Compound & Space group & System & Functional & Remark & CBM effective mass [m_e] \\
\hline
Ge$_2$Sc$_2$Te$_5$ & P-3m1 & uniaxial [1-100] strain of +3% & LDA & doubtful & 0.33 \\
MgZnO$_2$ & P3m1 & biaxially strained by -1.5% in the (0001) plane & mBJ & - & 0.44 \\